Within ωB97M-V/SMD//B3LYP-D4, the intermediate in the aqueous cleavage of the Si-Si bond of Si(OH)2-Si on an edge of a ten-atom cage cut from silicon and capped with H, as on a (100) face (a cluster model of silicon) by acid hydrolysis with H3O⁺ (3 further explicit waters, etchant at 1 mol/L, direct path with no adduct; at this point: with the bond broken and a new group on the center) is found to have an IAO partial charge of the central Si of 1.57 e and a charge of the departing Si atom in the intrinsic atomic orbital basis of -0.39 e.
the third transition state in the aqueous cleavage of the Si-Si bond of SiH2F-SiH3 (a cluster model of silicon) by HF2⁻ with NH4⁺ (3 further explicit waters, etchant at 1 mol/L, its parts already together, associative path; at this point: Si-O forms and 3 H transfers) was studied in ωB97M-V/SMD//B3LYP-D4, where its IAO partial charge of the central Si equals 1.48 e, its charge of the departing Si atom in the intrinsic atomic orbital basis equals -0.15 e and its Wiberg index of the developing Si···O bond equals 0.15.
the third transition structure on the aqueous OH⁻ pathway for Si-Si bond breaking in Si(OH)3-SiH2SiH3 as a cluster model of silicon (3 further explicit waters, etchant at 1 mol/L, associative path; at this point: H transfer) was studied in ωB97M-V/SMD//B3LYP-D4, where its IAO partial charge of the central Si equals 1.91 e and its charge of the departing Si atom in the intrinsic atomic orbital basis equals -0.11 e.
the third intermediate in the aqueous cleavage of the Si-Si bond of SiF3-Si(OH)3 (a cluster model of silicon) by F⁻ (3 further explicit waters, etchant at 1 mol/L, associative path; at this point: with the bond broken and a new group on the center) was studied in ωB97M-V/SMD//B3LYP-D4, where its IAO partial charge of the central Si equals 2.05 e, its charge of the departing Si atom in the intrinsic atomic orbital basis equals 0.84 e and its WBI of the newly formed Si–O bond equals 0.69.